Within HSE06 on r²SCAN geometries, an O atom (of a hydroxyl; neighbours Zn at 2.11 Å (which has 5 O), In at 2.24 Å (6 O), Zn at 2.48 Å (5 O); H at 0.988 Å; 0.99 Å from the defect) at interstitial H (charge -1; as a hydroxyl; nearest metals In at 2.5 Å, In at 2.5 Å, In at 2.7 Å, Zn at 2.8 Å and Zn at 2.8 Å) in InGaZnO4 (amorphous, quench rate = 3 K/ps) (remark: such values missed their lab check; a learned potential made the glass; it may ionize in a larger cell; metals trap two of the electrons, and in HSE06 such forms are almost never as stable as charge +1; includes a lasting rearrangement of the glass) is found to have a quadrupole coupling C_Q of ¹⁷O of -5.29 MHz and a field-gradient asymmetry η of 0.71.
the gas-phase dissociative electron attachment e⁻ + MoCl2(NCMe) → MoCl2⁻ + MeCN (NCMe: acetonitrile) was studied in CCSD(T)//ωB97X-D3(BJ) (remark: not checked against measurements; some of this molecule's thresholds have a large triples correction), where its thermochemical threshold energy at 0 K equals -0.72 eV.
The reaction Al(acac)* + 2 F* → Al vacancy + AlF2(acac)(g) at a top Al atom (originally bonded to 3 F and 3 O) on fluorinated α-Al2O3(0001), with 10.2 F per nm² (in a rebuilt form of the surface, 1.37 nm² cell) was studied in RPBE//r²SCAN+rVV10 (remark: not checked against measurements; the starting site has a lower form; the surface has many rebuilt forms, and lower ones may exist), where its desorption energy of the etch product equals 2.55 eV.
Within PBE0-D3(BJ), gaseous MoHBr3 is found to have a dipole moment of 0.47 D, a HOMO energy of -7.13 eV, a calculated HOMO-LUMO gap of 3.60 eV, a zero-point energy of 23.7 kJ/mol, a standard entropy at 298 K of 382 J/(mol K) and a harmonic wavenumber of the strongest infrared band of 330 cm-1.
Within HSE06 on r²SCAN+rVV10 geometries, Sc-substituted Pbca ZrO2 (antipolar orthorhombic), Sc/(all cations) = 6.25%, compensating O vacancy site fraction = 1.56% (clamped to the polar phase's (111) plane at -2% biaxial strain, in its own lowest orientation, one quasi-random Zr30Sc2O63 cell) (remark: not checked against measurements) is found to have an energy relative to the polar Pca21 film of -9.4 meV per formula unit.
An O atom (bonded to 1 In, 1 Ga and 1 Zn; 2.80 Å from the defect) at an O vacancy holding one H (charge +1; as H on metal; the missing O was bonded to 1 In, 2 Ga and 1 Zn; nearest metals Ga at 1.8 Å, Ga at 2.1 Å, In at 2.2 Å, Zn at 2.4 Å and Zn at 3.6 Å) in amorphous In-Ga-Zn oxide (In:Ga:Zn = 1:2:1) was studied in LAK on r²SCAN geometries (remark: such values missed their lab check; a learned potential made the glass), where its quadrupole coupling C_Q of ¹⁷O equals 4.65 MHz.
Within r²SCAN+rVV10, MoO2Cl2 adsorbed on a full inhibitor layer of acetic acid (bound by AcOH → C2H3O* + O* + ½ H2; 3.9 per nm²) on clean Mo(110) (1.54 nm² cell) (remark: not checked against measurements) is found to have a molecular adsorption energy (negative if bound) of -2.13 eV.
Within RPBE ΔSCF on r²SCAN+rVV10 geometries, a C atom (in C14H17Ru; bonded to 3 H and C) of the adsorbed product of the step Ru(EtCp)2 → C14H17Ru* + H* (Ru(EtCp)2 dissociates at a C-H bond of an ethyl's CH3) on clean Ru(0001) (coverage 0.99 per nm²) (remark: not checked against measurements; the product may have lower forms; the hole is probably overscreened in this small cell; a charge-transfer final state, so the main line may lie higher) is found to have a core-level C 1s binding-energy shift (relative to C bonded to 3 H and C in gaseous Ru(EtCp)2, after adding the adsorbate-free surface's work function) of 0.54 eV.
Within rev-vdW-DF2//r²SCAN+rVV10, the reaction Ta(NMe2)5 → Ta(NMe2)4* + NMe2* (Ta(NMe2)5 = pentakis(dimethylamido)tantalum) at a full inhibitor layer of bis(dimethylamino)dimethylsilane (bound by SiMe2(NMe2)2 → SiC4H12N* + C2H6N*; 1.3 per nm²) on clean W(110) (1.48 nm² cell) (remark: not checked against measurements; a product has no bond to the surface, and might desorb; the inhibitors move aside, over an unknown barrier) is found to have a reaction energy (from the separated reactants to the adsorbed products) of 0.63 eV.
Within ωB97M-V//ωB97X-D3(BJ), the gas-phase fragmentation reaction [CF3OH]⁺ → [OH]⁺ + CF3 (parent molecule: trifluoromethanol) (remark: not checked against measurements) is found to have a dissociation energy at 0 K of 5.06 eV.
a normal Si–Si bond in the vicinity of the Si0.75Ge0.25(001)/SiO2 interface (Si0.75Ge0.25 at the in-plane lattice constant of Si) (1.6 Å into the Si0.75Ge0.25 from interface 1, total charge 0, reaction: Si-Si + NH3 → Si-NH2 + H-Si) was studied in HSE06 + transition-state theory with a kT/h prefactor (remark: one path at one site in one model; the bonds that change differ from those named; not checked against measurements), where its log10 of the zero-point-corrected reverse rate per second (at 125 °C) equals -7.7 and its log10 of the zero-point-corrected reverse rate per second (at 400 °C) equals 1.0.
An O atom (bonded to 2 In, 1 Ga and 1 Zn at 1.82 to 2.25 Å) in amorphous oxide with a metal composition of In:Ga:Zn = 4:2:3 (defect-free, quenched sample 2) was studied in r²SCAN with semicore states (remark: such values missed their lab check; a learned potential made the glass), where its quadrupole coupling C_Q of ¹⁷O equals -2.58 MHz.
Within hybrid DFT (HSE06), amorphous indium gallium zinc oxide (In:Ga:Zn = 1:4:1 in atomic ratio) with interstitial hydrogen (mean over sites) (remark: a learned potential made the glass; not checked against measurements; the RPA puts such levels lower in energy) is found to have a transition level below conduction band (+1/-1, counting only the hydride at -1) of -0.57 eV.
The band of the Ge-Cl stretch of Cl bonded to Ge (one mode per cell) at the reacting site before the step SiCl2(g) + Cl* → SiCl3* (at a surface Ge atom next to Si) on Cl-terminated Si(001)-(2×1) (2.4 nm² cell) was studied in rev-vdW-DF2, where its harmonic wavenumber equals 383 cm-1.
H segregant at the Ta-terminated Rh(111)/WC-type TaN(0001) coincidence interface (most stable site, one solute atom per 1.00 nm², matched at 16:13 surface cells, rotated by 13.9°, TaN strained by 1.5% and 1.5%) was studied in DFT (r2SCAN) (remark: an idealized interface, with no sites tried inside the TaN), where its shortest H-Ta distance from the solute equals 1.89 Å, its shortest H-Rh distance from the solute equals 2.47 Å, its shortest H-N distance from the solute equals 2.60 Å, its Bader charge of the H solute equals -0.59 e and its Voronoi volume of the H solute equals 9.8 Å³.
Within B2GP-PLYP-D3(BJ)//ωB97X-D3(BJ), gaseous RuI3 (name: ruthenium triiodide) is found to have an electronic energy of the sextet relative to the quartet of 0.22 eV and an electronic energy of the doublet relative to the quartet of 0.28 eV.
Within r²SCAN+rVV10, a single Co adatom on Co(0001) with 1/4 ML of adsorbed S (remark: not checked against measurements; the added element's arrangement is assumed) is found to have a hopping diffusion barrier in the easiest direction of 0.460 eV.
Within ωB97X-D3(BJ), gaseous ScOF⁻ (doublet, anion of: fluorooxoscandium) is found to have a harmonic wavenumber (mode 1 of 3 in ascending order) of 206 cm-1, a harmonic wavenumber (mode 2 of 3 in ascending order) of 545 cm-1 and a harmonic wavenumber (mode 3 of 3 in ascending order) of 917 cm-1.
Within DFT (LDA), perovskite CaTiO3:Ge (1 Ge_Ti per 8 f.u.) (stress-free, space group P-1, pseudocubic axes a ≤ b ≤ c) (remark: the same calculation in r2SCAN+rVV10 missed its lab check) is found to have a soft-mode frequency along a of 105 cm-1, a soft-mode frequency along b of 115 cm-1, a soft-mode frequency along c of 107 cm-1, a soft-mode share of the ionic permittivity along a of 0.17, a soft-mode share of the ionic permittivity along b of 0.20 and a soft-mode share of the ionic permittivity along c of 0.12.
Within r²SCAN-D4/SMD//B3LYP-D4, the reaction of HF with Si(OH)3–OSiH3 (model compound for SiO2) that cleaves the Si–O linkage in aqueous solution (2 further explicit waters, etchant at 1 mol/L, associative path) (remark: this method missed its lab check; the change with temperature is unreliable) is found to have a log10 of the Eyring rate per bond in s⁻¹ (80 °C, 1 mol/L of etchant) of 3.5.
Within PBEsol on r²SCAN geometries, B on Ga's site at the inversion domain boundary of the type IDB* on (10-10) in GaN (P63mc) (charge 0) (remark: not checked against measurements) is found to have a segregation energy (on the site nearest the fault plane, negative if bound) of -0.162 eV.
Within rev-vdW-DF2, the reaction Nb(CH3)3Cl2(g) + 3 SiH3N(CH3)2(g) → NbSi2(s) + 3 CH3NCH2(g) + SiCl2(g) + 9/2 H2(g) + 3 CH4(g) (remark: this method missed its lab check, putting depositions too far uphill) is found to have an electronic reaction energy of 0.96 eV, a reaction free energy with each gas at 1 bar (200 °C) of -3.78 eV, a reaction free energy with each gas at 1 bar (300 °C) of -4.66 eV and a reaction free energy with each gas at 1 bar (400 °C) of -5.54 eV.
Within PBEsol on HSE06 geometries, Al_N in wurtzite AlN (charge +1, spin 3/2, about C3v symmetry) (remark: such values missed their lab check; not corrected for spin contamination; values under 150 MHz may be the supercell's) is found to have a zero-field splitting D (spin-spin part only) of -78 MHz and a size of the zero-field splitting E (spin-spin part only) of 0.00 MHz.
Within PBEsol on r²SCAN+rVV10 geometries, a shorted capacitor of tetragonal (P4mm) BaTiO3 (001) between Cr(001) electrodes (16 cation planes thick, ending in TiO2 below and BaO above, bcc Cr strained to fit the film, single domain, polarized away from the top interface, reached by spontaneous reversal from the opposite polarity) (remark: the same calculation in HSE06 missed its lab check; carriers spilled into the film in r2SCAN+rVV10, so barriers and fields reflect a pinned band edge, not the interface) is found to have an electron barrier (interface that the polarization points away from) of -0.52 eV, an electron barrier (interface that the polarization points toward) of 0.01 eV, a hole barrier (interface that the polarization points away from) of 2.35 eV and a hole barrier (interface that the polarization points toward) of 1.82 eV.